First-principles data

LDA gives the (100) surface plane of LiMg2SbP (Cmcm) a work function of 4.1 eV. r2SCAN gives the (211) surface plane of Mo4RuSi3 (I4/mcm) a work function of 4.7 eV. r2SCAN gives the (201) surface plane of Rb3Au7 (Cmmm) a work function of 2.9 eV. r2SCAN gives the (011) surface of Co5B16 (Pmma) (no spin) a work function of 5.2 eV. r2SCAN+rVV10 gives the (110) surface plane of Fe2HfGe (Fm-3m) (no spin) a work function of 4.3 eV. r2SCAN gives the (0001) surface of Ba2Pd (P-3m1) a work function of 2.4 eV. PBEsol predicts that the (130) surface plane of YSc2P2S (Immm) has a work function of 3.4 eV. r2SCAN gives the (110) surface plane of Ti2MoCu (P4/mmm) a work function of 4.4 eV. r2SCAN gives the (11-22) surface of Ti5Sn3 (P63/mcm) a work function of 4.0 eV. r2SCAN predicts that the (001) surface plane of KHg (P-1) has a work function of 2.0 eV. r2SCAN predicts that the (21-30) surface plane of Ti5Si3C (P63/mcm) has a work function of 4.6 eV. LDA predicts that the (001) surface plane of Pd3Se4 (C2/m) has a work function of 5.4 eV. r2SCAN predicts that the (10-10) surface plane of MgBeBN (P63/mmc) has a work function of 3.4 eV. r2SCAN predicts that the (201) surface plane of GdMnNi2Cu2 (Cmmm) has a work function of 3.7 eV. PBEsol gives the (311) surface plane of BeAl3 (Pm-3m) a work function of 4.3 eV. r2SCAN predicts that the (001) surface of Y3Se2S (Immm) has a work function of 2.5 eV. r2SCAN predicts that the (331) surface plane of Sr6CBi2 (Fm-3m) has a work function of 2.8 eV. r2SCAN+rVV10 gives the (001) surface plane of Ta4GeTe (P4/nmm) a work function of 3.9 eV. r2SCAN predicts that the (10-10) surface plane of stumpflite (PtSb) has a work function of 4.6 eV. r2SCAN+rVV10 gives the (107) surface plane of EuBe8As2P4 (Immm) a work function of 3.8 eV. r2SCAN gives the (101) surface plane of L10 CoNi a work function of 5.0 eV. r2SCAN predicts that the (010) surface plane of CsCo4As4 (Cmmm) (no spin) has a work function of 1.4 eV. r2SCAN gives the (001) surface plane of CsCo2As2 (I4/mmm) (no spin) a work function of 1.6 eV. r2SCAN predicts that the (0001) surface plane of ZnSc8Hf6N15 (R-3m) has a work function of 4.2 eV.